r2SCAN predicts that hexagonal Ru₂ZrBa₃O₉ [P6₃/mmc, #194] has a density of states within about 0.4 eV of the Fermi level of 0.459 states/eV per atom.
PBEsol gives hexagonal AlCuMg₂ [P6₃/mmc, #194] a bulk modulus of 67 GPa.
PBEsol predicts that a N-on-O substitution in ilmenite TiNiO₃ (substituted fraction x = 1/24) (remark: not the ground state) has a theoretical gap between filled and empty levels of 0.139 eV.
r2SCAN gives triclinic Cd₄ZnSeS₄ [P1, #1] a median energy of the optical transitions of 6.065 eV and an energy of mixing from ZnCd4Se5 and ZnCd4S5 in the I-4 structure of 2.360 meV/atom.
PBEsol predicts that the (112̄0) surface plane of rhombohedral BiSrO₃ [R3̄, #148] (6.1 Å thick layer) has a surface energy of 0.65 J/m².
SevenNet-l3i5 (machine-learned potential) gives the (101) surface plane of tetragonal Sn₂Ni₄Sr [I4/mcm, #140] (8.2 Å thick layer) a surface energy of 0.99 J/m².
BEEF-vdW predicts that orthorhombic MnBaN₃ [Cmcm, #63] has a density of states within about 0.2 eV of the Fermi level of 0.466 states/eV per atom.
PBEsol predicts that the (100) surface of RbIO2F2 [Pca21] (4.2 Å film) has a surface energy of 0.15 J/m².
vdW-DF2 predicts that triclinic GaAlZnSeTe₃ [P1, #1] has a mean electron effective mass of 0.12 electron masses.
HSE12s gives the (110) surface of RhPt [I41/amd] (6.8 Å film) a work function of 4.77 eV.
PBEsol gives neutral Hf on the Cu site (12-fold site) in hexagonal Cu₄Hf₃Si₂ [P6̄2m, #189] (27 atoms/cell) a density of states within about 0.4 eV of the Fermi level of 0.451 states/eV per atom.
PBEsol gives the (112̄0) surface plane of rhombohedral CuGePS [R3m, #160] (5.6 Å thick layer) a theoretical band gap of 0.00 eV.